Calculated properties

formula, symmetry, system, functional, relative energy vs. the P1 ordering with 71% heteroatomic pairs [meV per atom]
Y2Ga2AlInN6, P1, P1 order with 50% unlike pairs, r²SCAN+D3(BJ)-ATM, -4.463